Calculated properties

When ScHf2Pt3 [No. 123] is calculated with PBEsol, the c-axis resistivity scaling figure of merit (ρ0λ) is 9.831 10⁻¹⁶ Ω m². We ran r²SCAN on ScPdIn2 [P4/mmm] and found that its c-axis resistivity scaling figure of merit (ρ0λ) is 12.70 10⁻¹⁶ Ω m². We ran PBEsol on ZrHfAg [No. 129] (with the lattice vectors of ZrTaAg) and found that its c-axis resistivity scaling figure of merit (ρ0λ) is 19.00 10⁻¹⁶ Ω m². When SrPtAl2 [No. 160] is calculated with r²SCAN (remark: doubtful), the c-axis resistivity scaling figure of merit (ρ0λ) is 16.53 10⁻¹⁶ Ω m². We ran r²SCAN on SrCuIn2Sn [No. 107] and found that its c-axis resistivity scaling figure of merit (ρ0λ) is 51.79 10⁻¹⁶ Ω m². When Ga2SbN2As [No. 156] is calculated with r²SCAN, the c-axis resistivity scaling figure of merit (ρ0λ) is 983.8 10⁻¹⁶ Ω m². We ran PBEsol on Hf2TaN2 [No. 166] and found that its c-axis resistivity scaling figure of merit (ρ0λ) is 7.661 10⁻¹⁶ Ω m². When LaAu2Si2 [No. 139] is calculated with r²SCAN, the c-axis resistivity scaling figure of merit (ρ0λ) is 21.04 10⁻¹⁶ Ω m². When LaAu2ZnGe2 [No. 164] is calculated with PBEsol, the c-axis resistivity scaling figure of merit (ρ0λ) is 12.26 10⁻¹⁶ Ω m². When Zr2Cu2GaAl [No. 187] (with the lattice vectors of Zr2Pt2GaAl) is calculated with PBEsol, the c-axis resistivity scaling figure of merit (ρ0λ) is 4.311 10⁻¹⁶ Ω m². We ran r²SCAN on TaTiSi2P2 [No. 99] and found that its c-axis resistivity scaling figure of merit (ρ0λ) is 54.12 10⁻¹⁶ Ω m². When Ti3In [No. 139] is calculated with SOGGA (remark: doubtful), the c-axis resistivity scaling figure of merit (ρ0λ) is 42.20 10⁻¹⁶ Ω m². When Hf2Nb2In [I4/mmm] is calculated with r²SCAN, the c-axis resistivity scaling figure of merit (ρ0λ) is 44.01 10⁻¹⁶ Ω m². When Sr2CuGa3 [No. 187] is calculated with r²SCAN, the c-axis resistivity scaling figure of merit (ρ0λ) is 42.64 10⁻¹⁶ Ω m². When MgLaPd2Si [No. 119] (with the lattice vectors of MgLaPd2Ga) is calculated with PBEsol, the c-axis resistivity scaling figure of merit (ρ0λ) is 19.07 10⁻¹⁶ Ω m². When SrLa2YRu [No. 123] is calculated with r²SCAN, the c-axis resistivity scaling figure of merit (ρ0λ) is 27.02 10⁻¹⁶ Ω m². We ran r²SCAN on Pd3AuSn2 [No. 164] and found that its c-axis resistivity scaling figure of merit (ρ0λ) is 15.67 10⁻¹⁶ Ω m². We ran r²SCAN on ZnNi2Si2 [No. 139] and found that its c-axis resistivity scaling figure of merit (ρ0λ) is 7.875 10⁻¹⁶ Ω m². When Au3Sn2In [P-6m2] is calculated with PBEsol, the c-axis resistivity scaling figure of merit (ρ0λ) is 16.62 10⁻¹⁶ Ω m². When CaPdAuZn [R3m] is calculated with PBEsol (remark: doubtful), the c-axis resistivity scaling figure of merit (ρ0λ) is 19.72 10⁻¹⁶ Ω m². We ran r²SCAN on PtB (platinum monoboride) [No. 129] and found that its c-axis resistivity scaling figure of merit (ρ0λ) is 13.18 10⁻¹⁶ Ω m². When La3SeS2 [No. 164] is calculated with r²SCAN, the c-axis resistivity scaling figure of merit (ρ0λ) is 14.34 10⁻¹⁶ Ω m². When YNiZn4 [No. 187] is calculated with r²SCAN, the c-axis resistivity scaling figure of merit (ρ0λ) is 9.979 10⁻¹⁶ Ω m². When CaMgAu2Si [No. 119] (with the lattice vectors of CaMgAu2Al) is calculated with r²SCAN, the c-axis resistivity scaling figure of merit (ρ0λ) is 12.91 10⁻¹⁶ Ω m². When MgScTi2N [No. 123] is calculated with r²SCAN, the c-axis resistivity scaling figure of merit (ρ0λ) is 13.98 10⁻¹⁶ Ω m². When Y2Ga2Se [No. 166] is calculated with PBEsol, the c-axis resistivity scaling figure of merit (ρ0λ) is 23.39 10⁻¹⁶ Ω m², the VRH Poisson's ratio is 0.220, the polycrystalline longitudinal sound velocity is 5.005 km s⁻¹, the transverse elastic wave velocity in the polycrystal is 2.999 km s⁻¹ and the ΘD (elastic) is 355.6 K. We ran r²SCAN on Ta2V2CN [No. 164] and found that its c-axis resistivity scaling figure of merit (ρ0λ) is 14.51 10⁻¹⁶ Ω m². We ran r²SCAN on Sc3ZrSn2 [No. 115] and found that its c-axis resistivity scaling figure of merit (ρ0λ) is 35.85 10⁻¹⁶ Ω m². We ran r²SCAN on Au2AgSn2 [No. 156] (with the lattice vectors of Pd2AgSn2) (remark: doubtful) and found that its c-axis resistivity scaling figure of merit (ρ0λ) is 15.01 10⁻¹⁶ Ω m². When Ca3ZnAg2 [No. 123] is calculated with r²SCAN, the c-axis resistivity scaling figure of merit (ρ0λ) is 10.21 10⁻¹⁶ Ω m². When Au3Li [No. 123] (with the lattice vectors of Au3Zn) is calculated with r²SCAN, the c-axis resistivity scaling figure of merit (ρ0λ) is 9.611 10⁻¹⁶ Ω m². When Zr2Se [No. 194] is calculated with r²SCAN, the c-axis resistivity scaling figure of merit (ρ0λ) is 43.41 10⁻¹⁶ Ω m².